When the calcium indium arsenide CaInAs (space group P4/nmm) is calculated with r2SCAN+rVV10, the interband imaginary permittivity ε″ at 0.5 eV is 7.5, the interband imaginary permittivity ε″ at 0.75 eV is 11, the interband imaginary permittivity ε″ at 1 eV is 12, the interband imaginary permittivity ε″ at 1.25 eV is 11, the interband imaginary permittivity ε″ at 1.5 eV is 10 and the interband imaginary permittivity ε″ at 2 eV is 8.7.